According to B3LYP, a neutral Ga antisite on the In site in ordered In<sub>0.5</sub>Ga<sub>0.5</sub>P<sub>0.5</sub>Sb<sub>0.5</sub> (R3m, No. 160) (under -0.75% of biaxial strain in the (0001) plane (on the ordered crystal's own axes), 28-atom cell) has a calculated widest gap near the Fermi level of 0.892 eV and a calculated gap between filled and empty levels of 0.892 eV.
According to HSE06, a Nb dopant on a Zr site in ordered Zr<sub>0.5</sub>Ti<sub>0.5</sub>S<sub>2</sub> (P-3m1, No. 164) (1 in 4) has a calculated widest gap near the Fermi level of 0.468 eV and a calculated gap between filled and empty levels of 0.000 eV.